Calculated properties

[r²SCAN] LiCuZnTe2 in R3m, (01-15) surface plane: γ_surf = 0.24 J m-2
[r²SCAN] AuSnO4 in Cmmm, (130) surface plane: γ_surf = 1.09 J m-2
[r²SCAN] K3NbO3(O2) in Pnma, (011) surface plane: γ_surf = 0.29 J m-2
[r²SCAN] Ca2Pt in Pnma, (011) surface: γ_surf = 0.73 J m-2
[r2SCAN+rVV10] ordered Cs0.5Rb0.5CdCl3 in Pmn2_1, (001) surface plane: γ_surf = 0.36 J m-2
[r²SCAN] CaInN in P4/nmm, (111) surface plane: γ_surf = 0.68 J m-2
[r²SCAN] Ba3HfO5 in P4/mmm, (210) surface plane: γ_surf = 0.94 J m-2
[r²SCAN] KTl3Cr2V2Cl10F2 in P1, (010) surface plane: γ_surf = 0.16 J m-2
[r2SCAN+rVV10] Li2Hg3Cd6SnTe4Se8 in P-4, (001) surface plane: γ_surf = 0.34 J m-2
[r²SCAN] CeHf3O8 in P1, (-111) surface plane (remark: may be polar): γ_surf = 1.28 J m-2
[r2SCAN+rVV10] (CO2)(TeF6)2 in C2/m, (10-1) surface plane: γ_surf = 0.11 J m-2
[r2SCAN+rVV10] Ba3SnSi3Se in Cc, (100) surface plane: γ_surf = 0.56 J m-2
[r²SCAN] TaW4 in I4/mmm, (103) surface plane: γ_surf = 3.87 J m-2
[r2SCAN+rVV10] Ba2PdH4 in Pnma, (010) surface plane (remark: may be polar): γ_surf = 0.88 J m-2
[r²SCAN] BaPbAlTaO6 in F-43m, (110) surface plane (remark: may be polar): γ_surf = 2.98 J m-2
[r²SCAN] RbAgMgSnO4 in P21/c, (101) surface: γ_surf = 0.57 J m-2
[r²SCAN] Sc5Zr2B13 in Pm, (100) surface plane: γ_surf = 2.45 J m-2
[r²SCAN] SrRhGa4 in Pmma, (001) surface: γ_surf = 0.80 J m-2
[r²SCAN] TaMo7N12 in Cm, (101) surface plane: γ_surf = 2.18 J m-2
[r²SCAN] Tm2O2Te in I4/mmm, (001) surface plane: γ_surf = 0.70 J m-2
[r²SCAN] Co3BeAl2 in P-3m1, (10-13) surface, no spin: γ_surf = 2.93 J m-2
[r²SCAN] Cu5Be10Co3Ga2O10 in P3m1, (0001) surface: γ_surf = 2.55 J m-2
[r²SCAN] Na12Nb4O15(O2) in P1, (210) surface (remark: may be polar): γ_surf = 0.94 J m-2
[r2SCAN+rVV10] MoHg7As7P6 in R3, (10-11) surface plane (remark: perhaps lowered by a distortion): γ_surf = 0.36 J m-2
[r²SCAN] IrBi2 in Pa-3, (100) surface: γ_surf = 0.43 J m-2
[r²SCAN] Cs2CuMnSe2S2 in Fdd2, (010) surface: γ_surf = 0.12 J m-2
[r2SCAN+rVV10] GeSi2C3 in Cmc2_1, (100) surface plane: γ_surf = 2.92 J m-2
[r²SCAN] PtSbAs in Pnma, (101) surface: γ_surf = 0.77 J m-2
[r²SCAN] Mn3Co8Si5 in Pm-3m, (210) surface plane: γ_surf = 2.51 J m-2
[PBEsol] palmierite-type Ba3Nb2O8 in R-3m, (10-11) surface: γ_surf = 0.54 J m-2
[r2SCAN+rVV10] Zn4Sb2Te3 in P-4m2, (001) surface plane: γ_surf = 0.49 J m-2
[PBEsol] NiGa16Sn7O40 in Pmm2, (010) surface plane, non-spin-polarized: γ_surf = 0.90 J m-2